Computed values

[HSE06] tetragonal HfO2, point defect Si_O, chemical potentials referenced to the elemental phases (remark: an unsure finite-size correction; not checked against measurements): defect formation energy at mid-gap = 1.46 eV, defect charge state q (EF at midgap) = 6 e, formation energy in the +6 charge state with the Fermi level at the valence band maximum = -17.48 eV
[LAK ΔSCF on r2SCAN geometries] amorphous oxide with a metal composition of In:Ga:Zn = 3:1:2, Ga atom (neighbours O at 1.81, 1.87, 1.87 and 1.91 Å; nearest metal Zn at 2.99 Å), defect-free, melt-quenched sample 7 (remark: not checked against measurements; a learned potential made the glass): Ga 2p core-level binding energy shift relative to the Ga average in the defect-free film = 0.30 eV